First-principles data

We ran HSE06 (partly with r2SCAN force constants) + T-matrix and Boltzmann transport on La on In's site in ZnInGaO4 in R3m (ordered model, neutral, 1e20 defects/cm³, 300 K, relaxation-time approximation) (remark: the same calculation in r2SCAN missed its lab check; the real, disordered material conducts heat much less well) and found that its Λph at 50% cumulative κph is 160 nm.

When a F-on-O substitution in monoclinic ZrO₂ in P2₁/c, No. 14 (threefold O site, charge +1, no free-carrier scattering, 1e20 defects/cm³, 300 K, relaxation-time approximation) is calculated with HSE06 (partly with r2SCAN force constants) + T-matrix and Boltzmann transport (remark: the same calculation in r2SCAN missed its lab check on dopants that give free carriers; the defect's scattering is probably a little low; the host's anharmonic force constants fit less well than usual), the Λph at 50% cumulative κph is 27 nm.